{"formula": "HfO2", "sg": "#29", "case": "N-for-O substitution, charge 0, spin 1/2, on the O site with 3 Hf at a mean 2.10 Å, about C1 symmetry, nucleus: Hf with 6 O at 2.04 to 2.27 Å and 1 N at 2.18 Å, 2.18 Å from the atom with the most spin", "xc": "PBEsol on HSE06 geometries", "remark": "the electron may be partly the host's own; the isotropic part lacks core polarization", "Hf-177 isotropic HFCC [MHz]": -17.4, "dipolar ¹⁷⁷Hf hyperfine coupling constant T (A∥ = a_iso + 2T) [MHz]": -0.32}